harmonic transition-state theory on rev-vdW-DF2 predicts that CH<sub>2</sub>C(ads) → CHC(ads) + H(ads) on HfSi(210) (Si termination, b < c < a setting) (remark: this method missed its lab check on barriers) has a log10 of the forward rate constant in s⁻¹ (200 °C) of 3.3, a log10 of the forward rate constant in s⁻¹ (300 °C) of 5.0, a log10 of the forward rate constant in s⁻¹ (400 °C) of 6.2 and a log10 of the backward rate constant in s⁻¹ (300 °C, per site at unit coverages) of 9.0.
r2SCAN with semicore states gives an O atom (bonded to 2 In, 1 Ga and 1 Zn at 1.84 to 2.29 Å) in amorphous In-Ga-Zn oxide (In:Ga:Zn = 3:1:2) (defect-free, quenched sample 1) (remark: such values missed their lab check; a learned potential made the glass) a quadrupole coupling C_Q of ¹⁷O of -2.86 MHz.
optB88-vdW//rev-vdW-DF2 predicts that Al(CH3)3F adsorbed on Al/Rh-terminated RhAl(110) (remark: the same calculation in rev-vdW-DF2 missed its lab check; some starts fell apart, so it may be short-lived) has a formation energy (against Al(s), CH4(g), HF(g) and H2(g)) of -0.74 eV.
PBE0-D3(BJ)//ωB97X-D3(BJ) gives e + GaOF → O + GaF+ + 2e (dissociative ionization, gas phase) (remark: not checked against measurements) a thermochemical threshold energy at 0 K of 13.18 eV.